DFT results

crystal  space group  case  method  remark  electron effective mass m* [m_e]
cubic CaSiO3 perovskite  -  -4.5% axial strain in the [001] direction  TASK  -  0.66
triclinic Ag2Mo2O7  -  -1% isotropic strain within the (100) plane  PBEsol  doubtful  2.21
PbCd3S4  Pm, No. 6  +1.5% isotropic strain within the (001) plane  PBEsol  -  0.28
C34H54Te2  P-1, No. 2  -  rVV10  doubtful: the cell isn't fully relaxed  1.52
Zn3Mg2S4Se  I-4m2  -  r2SCAN  -  0.22
C9H11ClN2O  P-1  -  optB88-vdW  doubtful  5.08
Ag3HfCl7  Cm, No. 8  -  r2SCAN  -  1.11
ordered AuAlS1.5Te0.5  C2, No. 5  -  N12-SX  -  0.32